DFT results

PBE0-D3(BJ) predicts that the gas-phase reaction Ir(MeCp)(CO)2 + H2 → IrH(CO)2 + MeCpH (remark: not checked against measurements; the saddle lies below the separated products; oxidative addition wasn't searched) has a single-step enthalpy barrier at 298 K from separated reactants of 142.8 kJ/mol and an activation entropy at 298 K and 1 bar for a single step, relative to separated reactants of -121 J/(mol K).
rev-vdW-DF2 predicts that an adlayer of NO on Co/Si-terminated CoSi(100) (1.17 nm² cell) has a WF at 6.8 per nm² of 5.14 eV, a Δq_Bader per adsorbate (mean, negative for electron gain) at 6.8 nm⁻² of -0.60 e, a WF at 8.5 per nm² of 5.36 eV, a Δq_Bader per adsorbate (mean, negative for electron gain) at 8.5 nm⁻² of -0.63 e, a WF at 13.7 per nm² of 6.18 eV and a Δq_Bader per adsorbate (mean, negative for electron gain) at 13.7 nm⁻² of -0.57 e.
rev-vdW-DF2 gives adsorbed Cl atom on the bare (110) surface of molybdenum (coverage 0.89 per nm²) (remark: the same calculation in r2SCAN+rVV10 missed its lab check) an adsorbate binding energy E_b (more negative = stronger binding) of -4.43 eV and an adsorption energy with respect to 1/2 Cl2(g) of -3.01 eV.
DFT (r2SCAN) gives fluorine incorporated in place of oxygen in an amorphous In-Ga-O network (In-to-Ga ratio of 1 to 2) (at an O site originally bonded to Ga at 1.87 Å, Ga at 1.88 Å, Ga at 2.04 Å) (remark: a learned potential made the glass; not checked against measurements; one site in one model) an energy change on filling the oxygen vacancy from ½F2 (charge 0 before and +1 after, Fermi level at the conduction band edge, negative if favourable) of -4.93 eV and an energy change on filling the oxygen vacancy from ½F2 (charge +2 before and +1 after, Fermi level at the conduction band edge, negative if favourable) of -4.31 eV.
DFT (r2SCAN) predicts that layered hexagonal (held flat) ZnO with uncompensated vacancies on 4.17% of the O sites (stress-free, Zn48O46 cell) (remark: not checked against measurements) has a lattice parameter a of 3.392 Å and a cell parameter c of 4.494 Å.
RPBE + Boltzmann transport with electron-phonon scattering predicts that L12 VRh3 (remark: the same calculation in r2SCAN missed its lab check) has a phonon-limited electrical resistivity at 295 K of 12.0 micro-ohm cm and an electron mean free path at 295 K, ρλ/ρ_ph of 7.77 nm.
scalar-relativistic r2SCAN predicts that an isolated pair of neutral Pd and Xe atoms (lowest electronic state found) has a HOMO level at 2.4 Å separation of -4.58 eV.
r2SCAN-D4//ωB97X-D3(BJ) gives the dissociation of ScOBr into ScBr and O in the gas phase (remark: not checked against measurements; a ground state's spin is unsure) a dissociation energy at 0 K of 7.24 eV.
r2SCAN+rVV10 gives Y(EtCp)3 adsorbed on hydroxylated α-Al2O3(0001), with 15.3 bridging OH per nm² (coverage 0.73 per nm², intact) a Bader charge on the adsorbate (net, positive for electron loss) of 0.01 e and an adsorption-induced change in vacuum level, ΔE_vac of -0.02 eV.
BEEF-vdW + harmonic transition-state theory on rescaled rev-vdW-DF2 geometries and vibrations gives out-diffusion of carbon at the (0001) face of ruthenium (1.7 C atoms/nm², from its most stable site up to 2.15 Å deep to that on the surface) a base-10 logarithm of the rate constant in s⁻¹ at 200 °C of 8.7, a base-10 logarithm of the rate constant in s⁻¹ at 300 °C of 9.4 and a base-10 logarithm of the rate constant in s⁻¹ at 400 °C of 10.0.
ωB97X-D3(BJ) predicts that the gas-phase silylation Ru(acac)2(CO)2 + SiH4 → Ru(SiH3)(acac)(CO)2 + Hacac (Hacac: acetylacetone (enol), acac: acetylacetonate) has a reaction entropy ΔS_r (298 K, 1 bar) of 58.9 J/(mol K) and a zero-point energy difference (products minus reactants) of 9.1 kJ/mol.
HSE06 on r2SCAN+rVV10 geometries predicts that a free-standing (001) film of 6 cation layers cut from tetragonal (P42/nmc) Hf0.5Zr0.5O2 (indexed on a 3.6 × 3.6 × 5.2 Å cell, Hf and Zr in alternate planes, at -1.5% biaxial strain, bare) (remark: not checked against measurements; the k-mesh can miss a band edge) has an IP (average of both sides) of 8.55 eV, an electron affinity averaged over both surfaces of 3.21 eV and a calculated band gap (counting any surface states) of 5.34 eV.
HISS predicts that the fluorine-decorated oxygen vacancy close to the a-Al2O3/bixbyite-In2O3(001) interface (0.1 Å into the amorphous Al2O3 from interface 1) (remark: one site in one model; includes a wider rearrangement of the stack; not checked against measurements) has an E_b(F) at constant q = +1 (vs. free F atom, E_b > 0 means bound) of 5.88 eV and an energy released on binding a free F atom with the Fermi level at the bottom of the conduction band of bixbyite In2O3 of 5.32 eV.
B2GP-PLYP-D3(BJ)//ωB97X-D3(BJ) predicts that the dissociative attachment process e + WH2Cl4 → Cl⁻ + WH2Cl3 in the gas phase (remark: not checked against measurements; a structure keeps a stray imaginary mode) has a thermochemical threshold at 0 K of -0.70 eV.
r2SCAN+rVV10 predicts that a single Ti adatom on suspended single-layer 1H-MoS2 containing one S vacancy in its upper face, at 6% biaxial tension (where it lands from above) has a Bader charge on the Ti atom of 1.30 e, a Hirshfeld spin moment of Ti of 0.07 Bohr magnetons, a net spin moment of 2 Bohr magnetons, a nearest-neighbor Ti–S distance of 2.48 Å and a nearest-neighbor Ti–Mo distance of 2.57 Å.
ωB97M-V//ωB97X-D3(BJ) gives gaseous B(CF3) (name: (trifluoromethyl)boron) a positive-ion energy change on relaxing from the neutral's geometry of -0.24 eV and an anion relaxation energy (E_relaxed − E_neutral geometry) of -0.20 eV.